Crystal  Space group  experiment  Theory  Theoretical bandgap [eV]
K2AlF5  P4/mmm  -  hybrid DFT (HSE06)  8.50
trigonal PaO2F  P3m1  -  hybrid DFT (HSE06)  4.79
Ti2Mo2AlC3 MAX phase  -  band gap 0 eV (metallic, no gap)  DFT (r2SCAN)  0.00
trigonal LiMg4GaO6  P3112  -  hybrid DFT (HSE06)  6.10